Task: estimate the rev-vdW-DF2 result for trigonal InGeBiS [No. 156].
Answer: V/N 29.2 Å^3/atom